Simulation summary

formula & symmetry & case & theory & remark & result \\
\hline
SnSi2Ge3 & P3m1 & Bi substituting for Sn, 1 in 4 & GGA-PBE & - & electronic density of states near the Fermi level (within about 0.4 eV) 0.162 states/eV per atom \\
rhombohedral W2Zr2C3 & R3m & vanadium incorporated on the W sublattice (site 1 of 2), 1/8 substitution & DFT-LDA & - & electronic density of states near the Fermi level (within about 0.4 eV) 0.393 states/eV per atom \\
α-tin(II) oxide & P4/nmm & Cl(O) defect, 1/16 substitution & PBE+D3(BJ) & - & electronic density of states near the Fermi level (within about 0.4 eV) 0.072 states/eV per atom \\
orthorhombic WGeSi & Amm2 & Ga(Ge) defect (next to 5 Ge and 5 W), 1/8 substitution & PW91 & - & electronic density of states near the Fermi level (within about 0.4 eV) 0.217 states/eV per atom \\
tetragonal carborundum & I4/mmm & B(C) defect, biaxial ε_∥ = +2% on (001), doping level 1/16 & GGA-PBEsol & - & electronic density of states near the Fermi level (within about 0.4 eV) 0.174 states/eV per atom \\
TiZrGeSi3 & C222 & - & GGA-PBEsol & - & electronic density of states near the Fermi level (within about 0.4 eV) 0.347 states/eV per atom \\
cubic MnHf2 & Fd-3m & Co(Mn) defect, 1/8 substitution & GGA-PBE & - & electronic density of states near the Fermi level (within about 0.4 eV) 0.888 states/eV per atom \\
A15 V3Si & Pm-3n & neutral Si-on-V antisite, 32-atom cell & GGA-PBEsol & - & electronic density of states near the Fermi level (within about 0.4 eV) 0.973 states/eV per atom \\
monoclinic NiCo2Si6 & C2/m & Zn(Si) defect (next to 4 Co), 1/24 substitution & GGA-PBEsol & - & electronic density of states near the Fermi level (within about 0.4 eV) 0.294 states/eV per atom \\
trigonal Zr4VTa3C4N4 & P3m1 & Bi(Ta) defect, 1/6 substitution & GGA-PBE & - & electronic density of states near the Fermi level (within about 0.4 eV) 0.532 states/eV per atom \\
C15 Zn2Mg & - & Ag(Zn) defect, 1/16 substitution & GGA-PBE & doubtful: the k-mesh, or the interpolation on it, may be too coarse & electronic density of states near the Fermi level (within about 0.4 eV) 0.287 states/eV per atom \\
tetragonal CoLi6Cl8 & I4/mmm & Ni(Li) defect, 1/12 substitution & GGA-PBE & doubtful & electronic density of states near the Fermi level (within about 0.4 eV) 0.323 states/eV per atom; spin polarization ratio near the Fermi energy -99.98 % \\